According to GW (G₀W₀@PBEsol), ZrNbNO3 (P21) has a calculated smallest direct gap of 3.765 eV.